Computed values

Q: What does HSE06 on r²SCAN geometries give for an O atom (neighbours Ga at 1.89 Å (which has 4 O), Ga at 2.08 Å (5 O), In at 2.27 Å (6 O), In at 2.31 Å (4 O); 2.75 Å from the defect) at an O vacancy holding one H (charge 0; as H on metal; the missing O was bonded to 1 In, 1 Ga and 1 Zn; nearest metals Ga at 1.8 Å, Zn at 2.1 Å, In at 2.5 Å, Zn at 2.7 Å and Zn at 3.2 Å) in amorphous InGaZnO4 (remark: a learned potential made the glass; it may ionize in a larger cell; this form is never the stable one in HSE06)?
A: The net s spin on the atom (in its PAW sphere) is 0.010 electrons and the net p spin on the atom (in its PAW sphere) is 0.047 electrons.